According to GGA-PBEsol, a (100)-oriented surface of PtRh$_{2}$ [Pnma, No. 62] (8.1 Å film) has a surface energy σ of 2.71 J/m².
According to PET-OMat-S (machine-learned potential), Rh substituting for Pd (next to 6 Cu and 8 Pd) in Pd7Cu4Ga [P-3m1] (1 in 21) has a substitutional energy of 0.74 eV.